Computed values

Within transition-state theory on rev-vdW-DF2//r2SCAN+rVV10 (no better than guessing on published processes), the initial uptake of dimethylbis(methylcyclopentadienyl)hafnium with no inhibitor on pair of bare Ru(0001) and, as its reference, amorphous HfO$_{2}$ with 6.7 OH/nm² (under 10 Pa of precursor) (remark: this method missed its lab check on sticking probabilities; first steps on ideal surfaces, not a film's selectivity; one patch of a glass that a learned potential made; this approach missed its lab check on selectivity; uptake on HfO2 is rough; uptake on Ru(0001) may be too high) is found to have a log10(R_Ru(0001)/R_HfO$_{2}$) for uptake at 150 °C of 4.2, a log10(R_Ru(0001)/R_HfO$_{2}$) for uptake at 250 °C of 4.8 and a log10(R_Ru(0001)/R_HfO$_{2}$) for uptake at 350 °C of 5.1.